First-principles data

Q: What does r2SCAN + T-matrix give for F(C) in 4H-SiC (P6_3mc) (4H, C(h) site, q = -1, F off-site after relaxation) (remark: not checked against measurements; the defect's scattering is probably a little low; a charged defect's resonance can depend on the cell's size)?
A: The lowest resonant phonon-scattering frequency (sharp or broad, from the scattering phase shifts) is 4.7 THz.

Q: What does HSE06 (partly with r2SCAN force constants) + T-matrix give for W(C) in cubic diamond (C) (uncharged, 2 unpaired e⁻) (remark: not checked against measurements; leaves out scattering by the defect's spin or reorientation; from a small supercell, whose images affect the defect strongly)?
A: The lowest resonant phonon-scattering frequency (sharp or broad, from the scattering phase shifts) is 4.2 THz.